Calculations on the etch step (*O)3Si(OH) + HF(g) → (*O)3SiF + H2O(g) (HF replacing OH) on amorphous SiO$_{2}$ surface bearing 1.4 free OH groups per square nanometer (at the silicon atom originally bound to oxygen at 1.62, 1.63, 1.65 and 1.66 Å, with the 1.62 Å bond being cleaved, 1.45 nm² slab model) with r2SCAN+rVV10 (remark: one patch of a glass that a learned potential made; one site of one small amorphous model; the surface is metastable, as it has a lower form; charges from the smooth valence density) yield a Bader charge on the reacting Si in the TS of 3.25 e, a Bader charge on the reacting O in the TS of -1.42 e, a Bader charge on the reacting F in the TS of -0.79 e and a Bader charge on the reacting H in the TS of 0.69 e. Calculations on a Zn atom (bonded to 4 O; 3.31 Å from the defect) at interstitial H (charge +1; as a hydroxyl; nearest metals Ga at 2.4 Å, In at 2.6 Å, Zn at 2.8 Å, Ga at 3.2 Å and Zn at 3.3 Å) in a-InGaZnO$_{4}$ (low density, 4.75 g/cc) with HSE06 on r2SCAN geometries (remark: such values missed their lab check; a learned potential made the glass) yield a ⁶⁷Zn quadrupolar coupling constant C_Q of 20.8 MHz. With RPBE//rev-vdW-DF2, we obtain for the reaction Ru(CH2CHCHCH2)(PhEt)* + O* → Ru(CH2CHCCH2)(PhEt)* + OH* on Ru(10-15) (PhEt: ethylbenzene) an E$_{a}$ relative to separately adsorbed reactants of 2.32 eV. With PBEsol on r2SCAN+rVV10 geometries, we obtain for a free-standing (100) slab of monoclinic (P21/c) HfO$_{2}$ with 6 cation layers (clean surface) (remark: not checked against measurements) a surface energy σ (mean of both faces) of 1.81 J/m^2, a ΔE vs. bulk monoclinic (P21/c) of 513.6 meV per cation and a magnitude of the vacuum potential step across the slab of 0.00 eV. Calculations on MoO2Cl2 adsorbed on a full inhibitor layer of trimethylamine (bound by NMe3 → C3H8N* + ½ H2; 3.3 per nm²) on bare Mo(110) (1.54 nm² cell) with r2SCAN+rVV10 (remark: not checked against measurements) yield an adsorption energy of the intact molecule, negative when bound of -4.81 eV. With r2SCAN+rVV10, we obtain for Au ad-cluster of 4 atoms on Cu(100) (lowest-energy 3D or upright configuration) a shortest intracluster Au–Au distance of 2.69 Å, a closest contact with a surface Cu atom of 2.48 Å, a net Bader charge of the cluster of -0.98 e, a Hirshfeld-partitioned net spin moment on the supported cluster of 0.0 Bohr magnetons and an energy to detach the cluster from the support with its shape held frozen (positive if bound) of 8.70 eV. Calculations on the CH$_{3}$C(O)OOH + Si(GeH$_{3}$)$_{3}$(SiH$_{2}$OH) reaction yielding CH$_{3}$COOH + Si(GeH$_{3}$)$_{3}$(OSiH$_{2}$OH) in water (non-ionized species at 1 mol·L⁻¹ in pure water, solvent not modeled explicitly) with PBE0-D3(BJ)/SMD//B3LYP-D4 (remark: checked against only a few measurements) yield a ΔG$_{rxn}$ at 25 °C of -477.1 kJ/mol. With PBEsol at r2SCAN's lattice, we obtain for a substitutional Sn dopant neighboring N at an interstitial site in Si-I (charge 0, Cs symmetry, local vibrational mode: the 3rd highest of 3, mostly of atoms other than the defect's N) a harmonic mode frequency ω (64-site supercell, Brillouin zone sampled at one point) of 534 cm^-1. With r2SCAN ΔSCF on r2SCAN+rVV10 geometries, we obtain for a surface Al atom (bonded to 3 O, and to C of the adsorbate; 0.4 Å above the adsorbate-free surface's top heavy atom; one of 3 alike) beside intact adsorbed AlMe3 on clean α-Al$_{2}$O$_{3}$(0001) (adsorbed at a surface density of 0.73 × 10¹⁴ per cm²) (remark: its lab check passed, but had no case like this; its calibration, in a metal, may not carry over; at best metastable, as a reacted form is lower) an Al 2p3/2 binding energy (referenced to the vacuum level of the adsorbate-free surface, calibrated to one measured line) of 78.91 eV. Calculations on Ru(EtCp)2 adsorbed on bare monoclinic ZrO2(-111) (non-dissociative adsorption, θ = 0.75 nm⁻²) with r2SCAN+rVV10 (remark: not checked against measurements) yield an adsorption energy, negative when adsorption is favourable of -1.24 eV.